Calculated properties

hybrid DFT (HSE06) run on rutile TiO2 in P42/mnm, Mo on Ti's site, charge +1, spin 1/2, about Cs symmetry, nucleus: Mo with 6 O at 1.79 to 2.09 Å, part of the defect and with the most spin (remark: its structure isn't quite that of the measured centre) finished: net spin within the atom's Voronoi cell = 0.787 electrons, atomic s spin population ρs (PAW sphere) = 0.004 electrons, d-projected spin magnetization within the atom's PAW sphere = 0.742 electrons, f-orbital spin population in the atom's PAW sphere = 0.001 electrons
r²SCAN on HSE06 geometries run on o-hafnium(IV) oxide in Pca2₁, defect pair of substitutional tantalum on the hafnium site and interstitial hydrogen, charge -1, spin 1/2, about C1 symmetry, nucleus: Ta with 1 H at 1.82 Å and 7 O at 2.02 to 2.73 Å, part of the defect and with the most spin (remark: the electron may be partly the host's own) finished: net spin within the atom's Voronoi cell = 0.645 electrons
PBEsol on HSE06 geometries run on alpha-aluminum(III) oxide in R3̄c, defect pair of substitutional carbon on the oxygen site and substitutional silicon on the aluminum site, charge 0, spin 1/2, about C1 symmetry, nucleus: Si with 5 O at 1.79 to 1.99 Å and 1 C at 1.80 Å, part of the defect, 1.8 Å from the atom with the most spin finished: net spin within the atom's Voronoi cell = 0.013 electrons
PBEsol on HSE06 geometries run on 4H-carborundum, substitutional beryllium on the silicon site, 4H polytype, charge 0, spin 1, on the hexagonal site of Si, about Cs symmetry, nucleus: Si with 4 C at 1.87 to 1.90 Å, 1.87 Å from the atom with the most spin, mean of 2 alike, the higher in isotropic coupling's size of 2 such finished: net spin within the atom's Voronoi cell = 0.010 electrons
r²SCAN on HSE06 geometries run on C in Fd-3m, Mg on C's site next to S on C's site, charge +1, spin 1/2, about C3v symmetry, nucleus: C with 4 C at 1.54 to 1.57 Å, 2.55 Å from the atom with the most spin, mean of 3 alike finished: net spin within the atom's Voronoi cell = 0.007 electrons
PBEsol on HSE06 geometries run on zinc-blende Si₀.₅Ge₀.₅ in F4̄3m, substitutional iron on the silicon site, an ordered alloy, charge -2, spin 2, about Td symmetry, nucleus: Ge with 4 Si at 2.40 Å, 9.09 Å from the atom with the most spin, mean of 12 alike (remark: a mean over unlike nuclei or directions) finished: net spin within the atom's Voronoi cell = 0.001 electrons
hybrid DFT (HSE06) run on rutile tin(IV) oxide in P4₂/mnm, substitutional molybdenum on the tin site, charge +1, spin 1/2, about D2h symmetry, nucleus: Sn with 6 O at 2.05 to 2.10 Å, 3.21 Å from the atom with the most spin, mean of 2 alike finished: net spin within the atom's Voronoi cell = 0.018 electrons, atomic s spin population ρs (PAW sphere) = 0.019 electrons, spin-up minus spin-down p occupation in the atom's PAW sphere = 0.008 electrons, d-projected spin magnetization within the atom's PAW sphere = 0.002 electrons, f-orbital spin population in the atom's PAW sphere = 0.001 electrons
hybrid DFT (HSE06) run on cubic indium monophosphide in F4̄3m, substitutional gold on the indium site, charge +1, spin 3/2, about Td symmetry, nucleus: In with 4 P at 2.56 to 2.57 Å, 8.33 Å from the atom with the most spin, mean of 12 alike (remark: the ground state is unsure) finished: net spin within the atom's Voronoi cell = 0.003 electrons, spin-up minus spin-down p occupation in the atom's PAW sphere = 0.003 electrons, d-projected spin magnetization within the atom's PAW sphere = 0.002 electrons